Mo3I8 (space group P-3m1, trigonal) by DFT-HSE06 → calculated band gap 0.00 eV
Sr16Ni15OsO48 (space group Cm, monoclinic) by r2SCAN+U → calculated band gap 0.56 eV
Ag16BiAl15Te8Se24 (space group P1, triclinic) by HSEsol → calculated band gap 1.90 eV
RbBaP (space group P4/nmm, tetragonal) by DFT-HSE06 → calculated band gap 1.37 eV